Calculated properties

DFT-r2SCAN predicts that triclinic Mg2O12Zr5 in P-1 has an elastic stiffness C24 of 8.8 GPa, an elastic stiffness C25 of -12.6 GPa, an elastic stiffness C26 of -0.9 GPa, an elastic stiffness C34 of -1.6 GPa, an elastic stiffness C35 of 5.9 GPa and an elastic stiffness C36 of -21.6 GPa.
DFT-r2SCAN predicts that trigonal Al2Au2LaZn in P-3m1 has a magnitude of CQ(Zn) of 1.51 MHz, a Zn NQR frequency ν_NQR (highest line) of 0.452 MHz, an EFG tensor eigenvalue Vzz for Al of 1.38 ×10²¹ V/m², a (Vxx − Vyy)/Vzz at the Al site of 0.00, a magnitude of CQ(Al) of 4.88 MHz and an Al NQR frequency ν_NQR (highest line) of 1.46 MHz.